Simulation summary

compound & symmetry & functional & average distance between La and its 9 nearest neighbours [angstrom] & average distance between Sc and its 9 nearest neighbours [angstrom] \\
\hline
LaScTa2O8 & Cm & PBEsol & 2.618 & 2.525 \\